First-principles data

| Crystal | Space group | Case | Method | Remark | Result |
|---|---|---|---|---|---|
| Rb₂In₂PbSn | P4mm | strained +1.8% in shear between [001] and [110] | OFR2 | doubtful | average DOS within approximately ±0.2 eV of the Fermi level 0.197 states/eV per atom |
| NbTi₃Sb₂P₂ | P3m1 | uniaxial strain ∥ [0001]: +1.5% | HSE06 | - | average DOS within approximately ±0.2 eV of the Fermi level 0.326 states/eV per atom; strain energy 1.782 meV/atom; tension-positive uniaxial stress 2.074 GPa |
| CoGe2 | C2/m | - | BLYP | - | average DOS within approximately ±0.2 eV of the Fermi level 0.499 states/eV per atom |
| AgSn₂ | Pnnm | - | WC | - | average DOS within approximately ±0.2 eV of the Fermi level 0.411 states/eV per atom |